Computed values

Si–N bond cleavage in the silicon nitride cluster model Si(NH2)2(OH)-NHSiH3 by HF with acetic acid in aqueous solution (with 3 extra water molecules treated explicitly, 1 mol L⁻¹ preassembled etchant, via an associative pathway) was studied in ωB97M-V/C-PCM//B3LYP-D4 (remark: this method missed its lab check), where its ΔG(TS5) vs. separated reactants (2 H transfers, 25 °C) equals -32.1 kJ/mol, its relative free energy ΔG of the adduct IM5 at 25 °C (separated reactants taken as zero) equals -78.4 kJ/mol, its TS6 Gibbs energy vs. free reactants (Si-N bond rupture, 25 °C) equals -62.5 kJ/mol and its Gibbs free energy of the product complex relative to the separated reactants at 25 °C equals -99.0 kJ/mol.
Within LC-ωPBE-D3(BJ)/SMD//B3LYP-D4, Si-N bond breaking in silicon nitride (modeled by the cluster Si(NH2)3-N(SiH3)2) by an aqueous etchant of HF plus H3PO4 (with 3 extra water molecules treated explicitly, 1 mol L⁻¹ preassembled etchant, via an associative pathway) (remark: this method missed its lab check; no saddle was found, so a constrained structure stands in for it) is found to have a Gibbs energy of the fifth transition state relative to the separated reactants (Si-O forms, 25 °C) of -52.2 kJ/mol.
Within PBE0-D3(BJ)/SMD//B3LYP-D4, the aqueous reaction Si(NH2)2F-N(SiH3)2 + H3PO4 + H3O⁺ (Si–N cleavage, silicon nitride cluster model) (with 3 extra water molecules treated explicitly, 1 mol L⁻¹ preassembled etchant, via an associative pathway) (remark: this method missed its lab check) is found to have a ΔG(TS5) vs. separated reactants (2 H transfers, 25 °C) of -59.8 kJ/mol, a relative free energy ΔG of the adduct IM5 at 25 °C (separated reactants taken as zero) of -89.0 kJ/mol, a TS6 Gibbs energy vs. free reactants (Si-N bond rupture, 25 °C) of -68.2 kJ/mol and a Gibbs free energy of the product complex relative to the separated reactants at 25 °C of -96.1 kJ/mol.